Computed values

formula  symmetry  functional  resistivity times mean free path along worst axis [×10⁻¹⁶ Ω m²]
In2Sn5Bi2  C2/m  r²SCAN+rVV10  17.7